r2SCAN shifted to the HSE06 gap run on ordered Ba0.5Sr0.5MoO4 (I-4m2) finished: photon energy at which the direct absorption coefficient reaches 1 μm⁻¹ = 5.53 eV, calculated optical absorption onset relative to Eg = 0.12 eV, photon energy at which the direct absorption coefficient reaches 10 μm⁻¹ = 5.89 eV, direct-transition absorption coefficient α(589 nm) = 0.00 per μm, limiting efficiency of a 0.5-micrometre-thick solar cell based on the direct absorption spectrum = 0.0 %
r2SCAN+rVV10 shifted to the HSE06 gap run on Tl2HgCl2F2 (I4/mmm) finished: photon energy at which the direct absorption coefficient reaches 1 μm⁻¹ = 3.91 eV, calculated optical absorption onset relative to Eg = 0.93 eV, photon energy at which the direct absorption coefficient reaches 10 μm⁻¹ = 3.94 eV, direct-transition absorption coefficient α(589 nm) = 0.00 per μm, limiting efficiency of a 0.5-micrometre-thick solar cell based on the direct absorption spectrum = 0.1 %
r2SCAN+rVV10 shifted to the HSE06 gap run on Tl2SnTeO6 (P-31c) finished: photon energy at which the direct absorption coefficient reaches 1 μm⁻¹ = 3.42 eV, calculated optical absorption onset relative to Eg = 0.44 eV, photon energy at which the direct absorption coefficient reaches 10 μm⁻¹ = 3.57 eV, direct-transition absorption coefficient α(589 nm) = 0.00 per μm, limiting efficiency of a 0.5-micrometre-thick solar cell based on the direct absorption spectrum = 1.5 %
r2SCAN shifted to the HSE06 gap run on SiO2 (P212121) finished: photon energy at which the direct absorption coefficient reaches 1 μm⁻¹ = 9.14 eV, calculated optical absorption onset relative to Eg = 1.64 eV, photon energy at which the direct absorption coefficient reaches 10 μm⁻¹ = 9.56 eV, direct-transition absorption coefficient α(589 nm) = 0.00 per μm, limiting efficiency of a 0.5-micrometre-thick solar cell based on the direct absorption spectrum = 0.0 %
r2SCAN+U shifted to the HSE06 gap run on BaTiF5 (C2/c) finished: photon energy at which the direct absorption coefficient reaches 1 μm⁻¹ = 5.39 eV, calculated optical absorption onset relative to Eg = 1.82 eV, photon energy at which the direct absorption coefficient reaches 10 μm⁻¹ = 8.21 eV, direct-transition absorption coefficient α(589 nm) = 0.00 per μm, limiting efficiency of a 0.5-micrometre-thick solar cell based on the direct absorption spectrum = 0.0 %
r2SCAN+rVV10 shifted to the HSE06 gap run on KPuBr4 (C2/m) finished: photon energy at which the direct absorption coefficient reaches 1 μm⁻¹ = 3.37 eV, calculated optical absorption onset relative to Eg = 0.33 eV, photon energy at which the direct absorption coefficient reaches 10 μm⁻¹ = 5.31 eV, direct-transition absorption coefficient α(589 nm) = 0.00 per μm, limiting efficiency of a 0.5-micrometre-thick solar cell based on the direct absorption spectrum = 0.9 %
r2SCAN shifted to the HSE06 gap run on zincospiroffite (Zn2Te3O8) finished: photon energy at which the direct absorption coefficient reaches 1 μm⁻¹ = 4.75 eV, calculated optical absorption onset relative to Eg = 0.00 eV, photon energy at which the direct absorption coefficient reaches 10 μm⁻¹ = 5.08 eV, direct-transition absorption coefficient α(589 nm) = 0.00 per μm, limiting efficiency of a 0.5-micrometre-thick solar cell based on the direct absorption spectrum = 0.0 %
r2SCAN shifted to the HSE06 gap run on Zr3SiO8 (I-42m) finished: photon energy at which the direct absorption coefficient reaches 1 μm⁻¹ = 5.88 eV, calculated optical absorption onset relative to Eg = 0.22 eV, photon energy at which the direct absorption coefficient reaches 10 μm⁻¹ = 6.08 eV, direct-transition absorption coefficient α(589 nm) = 0.00 per μm, limiting efficiency of a 0.5-micrometre-thick solar cell based on the direct absorption spectrum = 0.0 %
r2SCAN shifted to the HSE06 gap run on AgCuHg2F8 (P-1) finished: photon energy at which the direct absorption coefficient reaches 1 μm⁻¹ = 2.94 eV, calculated optical absorption onset relative to Eg = 0.27 eV, photon energy at which the direct absorption coefficient reaches 10 μm⁻¹ = 2.94 eV, direct-transition absorption coefficient α(589 nm) = 0.00 per μm, limiting efficiency of a 0.5-micrometre-thick solar cell based on the direct absorption spectrum = 4.6 %
r2SCAN+rVV10 shifted to the HSE06 gap run on Rb3MgCd2Cl9 (P-3m1) finished: photon energy at which the direct absorption coefficient reaches 1 μm⁻¹ = 4.55 eV, calculated optical absorption onset relative to Eg = 0.41 eV, photon energy at which the direct absorption coefficient reaches 10 μm⁻¹ = 6.63 eV, direct-transition absorption coefficient α(589 nm) = 0.00 per μm, limiting efficiency of a 0.5-micrometre-thick solar cell based on the direct absorption spectrum = 0.0 %
r2SCAN+rVV10 shifted to the HSE06 gap run on C6H16Cl2N12O (Cmc21) finished: photon energy at which the direct absorption coefficient reaches 1 μm⁻¹ = 5.75 eV, calculated optical absorption onset relative to Eg = 0.11 eV, photon energy at which the direct absorption coefficient reaches 10 μm⁻¹ = 5.85 eV, direct-transition absorption coefficient α(589 nm) = 0.00 per μm, limiting efficiency of a 0.5-micrometre-thick solar cell based on the direct absorption spectrum = 0.0 %
r2SCAN+U shifted to the HSE06 gap run on Li3Ni2F7 (Cmc21) finished: photon energy at which the direct absorption coefficient reaches 1 μm⁻¹ = 6.51 eV, calculated optical absorption onset relative to Eg = 0.15 eV, photon energy at which the direct absorption coefficient reaches 10 μm⁻¹ = 6.97 eV, direct-transition absorption coefficient α(589 nm) = 0.00 per μm, limiting efficiency of a 0.5-micrometre-thick solar cell based on the direct absorption spectrum = 0.0 %
r2SCAN shifted to the HSE06 gap run on SrTi(PO4)2 (C2/m) finished: photon energy at which the direct absorption coefficient reaches 1 μm⁻¹ = 4.42 eV, calculated optical absorption onset relative to Eg = 0.07 eV, photon energy at which the direct absorption coefficient reaches 10 μm⁻¹ = 4.86 eV, direct-transition absorption coefficient α(589 nm) = 0.00 per μm, limiting efficiency of a 0.5-micrometre-thick solar cell based on the direct absorption spectrum = 0.0 %
r2SCAN+rVV10 shifted to the HSE06 gap run on Li2Pd(OH)6·2H2O (P21/c) finished: photon energy at which the direct absorption coefficient reaches 1 μm⁻¹ = 4.24 eV, calculated optical absorption onset relative to Eg = 0.13 eV, photon energy at which the direct absorption coefficient reaches 10 μm⁻¹ = 4.76 eV, direct-transition absorption coefficient α(589 nm) = 0.00 per μm, limiting efficiency of a 0.5-micrometre-thick solar cell based on the direct absorption spectrum = 0.0 %
r2SCAN+rVV10 shifted to the HSE06 gap run on NaIn2NpCl6 (C2/m) finished: photon energy at which the direct absorption coefficient reaches 1 μm⁻¹ = 3.75 eV, calculated optical absorption onset relative to Eg = 0.84 eV, photon energy at which the direct absorption coefficient reaches 10 μm⁻¹ = 4.93 eV, direct-transition absorption coefficient α(589 nm) = 0.00 per μm, limiting efficiency of a 0.5-micrometre-thick solar cell based on the direct absorption spectrum = 1.1 %
r2SCAN+rVV10 shifted to the HSE06 gap run on C8H7F3O6PbS (P-1) finished: photon energy at which the direct absorption coefficient reaches 1 μm⁻¹ = 3.37 eV, calculated optical absorption onset relative to Eg = 0.10 eV, photon energy at which the direct absorption coefficient reaches 10 μm⁻¹ = 3.61 eV, direct-transition absorption coefficient α(589 nm) = 0.00 per μm, limiting efficiency of a 0.5-micrometre-thick solar cell based on the direct absorption spectrum = 1.8 %